DFT results

At the GGA-PBEsol level, ZnSiN2 [R3m] (remark: without LO-TO splitting) shows a highest phonon wavenumber at q = 0 (without LO–TO splitting) of 999 1/cm.